{"formula": "isolated system of one neutral silicon atom and one neutral tantalum atom", "case": "energies in the center-of-mass system, collision at zero impact parameter, lowest state found", "xc": "scalar-relativistic CCSD(T)", "remark": "not checked against measurements", "distance of closest approach at 300 eV [Å]": 0.794, "distance of closest approach at 1000 eV [Å]": 0.561}
{"formula": "amorphous InGaZnO₄ generated with a cooling rate of 270 K/ps", "case": "Zn atom (bonded to 4 O; 3.47 Å from the defect) at an O vacancy holding one H (charge -1; as H on metal; the missing O was bonded to 2 In and 1 Zn; nearest metals In at 1.9 Å, In at 2.0 Å, In at 2.6 Å, Ga at 3.2 Å and Ga at 3.3 Å)", "xc": "r2SCAN meta-GGA", "remark": "such values missed their lab check; a learned potential made the glass; metals trap two of the electrons, and in HSE06 such forms are almost never as stable as charge +1; includes a lasting rearrangement of the glass", "⁶⁷Zn quadrupole coupling constant (C_Q) [MHz]": 25.2, "asymmetry parameter of the nuclear quadrupole interaction": 0.31}